Calculated properties

When a surface Si atom (bonded to 3 N, and to Cl of the adsorbate; 0.3 Å below the adsorbate-free surface's top heavy atom; one of 2 alike) beside intact adsorbed SiCl4 on pristine (0001) facet of β-phase Si₃N₄ (coverage 0.67 per nm²) is calculated with HSE06 ΔSCF on r2SCAN+rVV10 geometries (remark: its lab check passed, but had no case like this; the surface is metastable, as it has a lower form; at best metastable, as a reacted form is lower), the Si 2p3/2 binding energy (referenced to the vacuum level of the adsorbate-free surface, calibrated to one measured line) is 107.15 eV and the XPS chemical shift of Si 2p3/2 from the substrate component is 0.34 eV.
We ran RPBE ΔSCF on r2SCAN+rVV10 geometries on a Si atom (in ClSi; bonded to Cl, and to 3 Rh of the surface) of reacted SiCl2 (split into ClSi (on Rh) and Cl (on Rh)) on clean Rh(111) (coverage 1.01 per nm²) (remark: its lab check passed, but had no case like this; other products may be lower) and found that its binding energy of the Si 2p3/2 photoemission line (zero at the Fermi level, calibrated using one measured line) is 99.63 eV.
We ran PBEsol ΔSCF on r2SCAN+rVV10 geometries on a Si atom (bonded to 4 I, and to Al of the surface) of intact adsorbed SiI4 on clean (110)-oriented RuAl surface (coverage 1.00 per nm²) (remark: its lab check passed, but had no case like this; at best metastable, as a reacted form is lower) and found that its binding energy of the Si 2p3/2 photoemission line (zero at the Fermi level, calibrated using one measured line) is 100.50 eV.
When a surface Si atom (bonded to 3 Co and 2 Si, and to N of the adsorbate; level with the adsorbate-free surface's top heavy atom) beside reacted SiH(NMe2)3 (split into C6H18N3Si (on Co and Si) and H (on Co)) on bare CoSi2(111), ending in a Si-Co-Si trilayer (coverage 0.91 per nm²) is calculated with RPBE ΔSCF on r2SCAN+rVV10 geometries (remark: its lab check passed, but had no case like this; other products may be lower), the binding energy of the Si 2p3/2 photoemission line (zero at the Fermi level, calibrated using one measured line) is 99.62 eV and the XPS chemical shift of Si 2p3/2 from the substrate component is 0.12 eV.